Simulation summary

Within r2SCAN+rVV10, the reaction AlCH3(g) + NH2* → NH(AlH(CH3))* (insertion in a surface bond) at a surface In atom on InN(0001) with H background coverage around the reaction site (H on three top atoms in four, a neighbouring In bears H, 1.30 nm² cell) (remark: the surface rearranged as it relaxed) is found to have a zero-point correction to the transition-state energy (relative to the separated reactants) of -0.08 eV and a zero-point correction to the reaction energy (from the separated reactants to the product) of -0.04 eV.

Within r2SCAN+rVV10, the reaction Sr-O + NH3 → Sr-NH2 + H-O of one molecule with one Sr-O bond in vitreous SrTiO3 (at one 2.61 Å bond picked for a low product, with the attacked Sr bonded to 8 O, and the leaving O to 1 Ti and 3 Sr at angles of 87°, 104° and 159° to the bond) (remark: a learned potential made the glass; other bonds change too; the attacked bond doesn't fully break) is found to have a zero-point correction to the transition-state energy (relative to the free gas and the empty glass) of 0.01 eV and a zero-point correction to the reaction energy (from the free gas and the empty glass) of 0.09 eV.

Within r2SCAN+rVV10, the reaction Na-O + NH3 → Na-NH2 + H-O of one molecule with one Na-O bond in vitreous Na2Si2O5 (at one 2.24 Å bond picked as typical, with the attacked Na bonded to 5 O, and the leaving O to 1 Si and 3 Na at angles of 86°, 116° and 120° to the bond) (remark: a learned potential made the glass; other bonds change too; the attacked bond doesn't fully break; includes a lasting rearrangement of the glass; a higher saddle may lie on the way) is found to have a zero-point correction to the transition-state energy (relative to the free gas and the empty glass) of 0.04 eV.

The reaction W-O + HF → W-F + H-O of one molecule with one W-O bond in vitreous WO3 (at one 1.69 Å bond picked as typical, with the attacked W bonded to 6 O, and the leaving O to 1 W) was studied in r2SCAN+rVV10 (remark: a learned potential made the glass; its cells are open ones, with large voids; the attacked bond doesn't fully break), where its zero-point correction to the transition-state energy (relative to the free gas and the empty glass) equals -0.02 eV and its zero-point correction to the reaction energy (from the free gas and the empty glass) equals 0.11 eV.

The reaction Si-O + CH3OH → Si-OCH3 + H-O of one molecule with one Si-O bond in organosilicate glass (SiCOH) with one methyl group to each Si (modelled as Si22C22O33H66) (at one 1.63 Å bond picked for a low transition state, with the attacked Si bonded to 3 O and 1 C, and the leaving O to 2 Si at an angle of 132° to the bond) was studied in r2SCAN+rVV10 (remark: the glass is a bond-switching model; the highest of 2 saddles), where its zero-point correction to the transition-state energy (relative to the free gas and the empty glass) equals -0.02 eV.

The etch step (*Si)2(*SiCl)SiCl + Cl(g) → (*Si)(*SiCl)SiCl2 + *Si• (Cl• breaking the Si-Si back bond; biaxially strained by -2%) on Si(100)-(2×1) slab fully Cl-capped at the dimers, one Cl per dimer atom (1.14 nm² cell) was studied in r2SCAN+rVV10 (remark: the saddle may be that of another motion; without the halogen atom's spin-orbit coupling), where its zero-point correction to the transition-state energy (relative to the separated reactants) equals 0.00 eV.

The reaction La-O + CH3OH → La-OCH3 + H-O of one molecule with one La-O bond in vitreous LaAlO3 (at one 2.68 Å bond picked as typical, with the attacked La bonded to 6 O, and the leaving O to 1 Al and 3 La at angles of 92°, 100° and 141° to the bond) was studied in r2SCAN+rVV10 (remark: a learned potential made the glass; other bonds change too; the attacked bond doesn't fully break), where its zero-point correction to the transition-state energy (relative to the free gas and the empty glass) equals 0.00 eV and its zero-point correction to the reaction energy (from the free gas and the empty glass) equals 0.13 eV.

The reaction Al-N + NH3 → Al-NH2 + H-N of one molecule with one Al-N bond in vitreous Al3O3N (at one 1.88 Å bond picked for a low transition state and for a low product, with the attacked Al bonded to 4 O and 1 N, and the leaving N to 4 Al at angles of 89°, 109° and 110° to the bond) was studied in r2SCAN+rVV10 (remark: a learned potential made the glass; other bonds change too; the attacked bond doesn't fully break), where its zero-point correction to the transition-state energy (relative to the free gas and the empty glass) equals 0.02 eV and its zero-point correction to the reaction energy (from the free gas and the empty glass) equals 0.14 eV.